Simulation summary

pristine W(100), one impact of a neutral 15 eV He atom, incident along the normal, on a line that passes 1.87 Å from W at the top and 0.60 Å from W 1.5 Å below the top, slab at 0 K, at the moment of the greatest force on the projectile | RPBE on r2SCAN geometries (remark: not checked against measurements; one trajectory, not a mean) | potential energy relative to the slab at rest and the projectile at infinity: 11.81 eV